Computed values

With r2SCAN, we obtain for Hf2Ge in I4/mcm (ε_biax = -3% in the (001) plane) a cell volume per atom of 18.4 Å^3/atom. With PBEsol, we obtain for Cr3Al in Fm-3m (remark: doubtful) a total magnetic moment per atom of 0.70 Bohr magnetons per atom.